{"compound": "Cu₆GeMg", "space_group": "#65", "system": "Cmmm ordering", "method": "PET-OMat-S (machine-learned potential)", "formation energy from the elements [eV per atom]": -0.03}
{"compound": "AgAlPbSe₄", "space_group": "#82", "method": "r2SCAN", "effective mass of electrons [m₀]": 0.15}